TiCr2Co9 [No. 160]
functional: DFT-r2SCAN
average Bader volume of Ti: 8.8 Å3
average Bader volume of Cr: 9.9 Å3
average Bader volume of Co: 11.7 Å3

ordered MnFeCoGa0.5Al0.5 [No. 115]
functional: DFT-r2SCAN
average Bader volume of Mn: 11.0 Å3
average Bader volume of Fe: 14.0 Å3
average Bader volume of Co: 13.7 Å3
average Bader volume of Ga: 12.6 Å3
average Bader volume of Al: 6.2 Å3

La8RhIr5 [No. 82]
functional: DFT-r2SCAN
average Bader volume of La: 22.3 Å3
average Bader volume of Rh: 29.2 Å3
average Bader volume of Ir: 31.1 Å3

AgSb2S4 [C2/c]
functional: DFT-r2SCAN
average Bader volume of Ag: 22.8 Å3
average Bader volume of Sb: 19.4 Å3
average Bader volume of S: 27.3 Å3

Ba4SrB3N6 [Im-3m]
functional: DFT-r2SCAN
average Bader volume of Ba: 26.0 Å3
average Bader volume of Sr: 16.0 Å3
average Bader volume of B: 4.1 Å3
average Bader volume of N: 20.6 Å3

ordered RbBr0.4Cl0.6 [No. 12]
functional: r2SCAN+rVV10
average Bader volume of Rb: 29.3 Å3
average Bader volume of Br: 49.4 Å3
average Bader volume of Cl: 39.6 Å3

BaYbPBr [R3m]
functional: r2SCAN+rVV10
average Bader volume of Ba: 28.6 Å3
average Bader volume of Yb: 18.0 Å3
average Bader volume of P: 36.2 Å3
average Bader volume of Br: 37.6 Å3

Ca5InGa2 [No. 140]
functional: DFT-r2SCAN
average Bader volume of Ca: 17.7 Å3
average Bader volume of In: 70.3 Å3
average Bader volume of Ga: 42.2 Å3